Simulation summary

Compound, Space group, Case, Method, Workfunction [eV]
Nb8Ir, I4/mmm, "(110) surface, 20.5 Å film", PBEsol, 4.60
InAu3Sb2(110) surface, #139, 8.4 Å thick film, r2SCAN, 4.40